Simulation summary

bilayer of GaSe-type Ga2SSe (S-Ga-Ga-Se from the bottom) on GaS midway between AbbA BccB and AbbA CaaC stacking, stacking written from the bottom layer up, anion sites capitalized, lattice mismatch fully accommodated by strain by r2SCAN+rVV10 (remark: not checked against measurements) -> relative energy with respect to AbbA BccB stacking 14.27 meV per unit cell, interlayer spacing d (between the facing atomic planes) 3.289 Å, Δφ (electrostatic potential in vacuum, above minus below) 215.3 mV
parallel bilayer of GaSe-type AlTe midway between AbbA BccB and AbbA CaaC stacking, sites labeled bottom to top, uppercase for anions and lowercase for cations by HSE06-D3(BJ) on r2SCAN+rVV10 geometries (remark: not checked against measurements; sensitive to the layer spacing, which this method didn't relax) -> relative energy with respect to AbbA BccB stacking 28.04 meV per unit cell
parallel bilayer of GaSe-type InS midway between AbbA BccB and AbbA CaaC stacking, sites labeled bottom to top, uppercase for anions and lowercase for cations by r2SCAN+rVV10 (remark: not checked against measurements) -> relative energy with respect to AbbA BccB stacking 19.38 meV per unit cell, interlayer spacing d (between the facing atomic planes) 3.154 Å